1. NbIr$_2$B$_2$ (space group P3$_1$): DFT-r2SCAN volume 11.6 Å³/atom